DFT results

## SiO2/Si(001) (model 2), Si atom (bonded to 1 O at 1.65 Å and 3 Si at 2.32 to 2.39 Å; 1.7 Å from the defect's centre; 1.2 Å into the Si from the interface) at an O vacancy with added H (charge 0; spin moment 1 μB; 1.1 Å into the Si from the interface) in a stack
PBEsol ΔSCF on HSE06 geometries results
remark: atoms' shifts narrowly missed their lab check; one small model of the interface; the mean of any spin-split line; the passivant doesn't stay bonded at the defect; the frozen core made Si's shifts 12% too large in test molecules
Si 2p core-level shift relative to the mean binding energy inside defect-free Si: 0.80 eV